Simulation summary

Calculations on CaCu₂Pd [No. 160] with PBEsol yield an elastic Debye temperature of 272.3 K.

With PBEsol, we obtain for Al₂BInSb₄ [No. 160] an elastic Debye temperature of 255.4 K.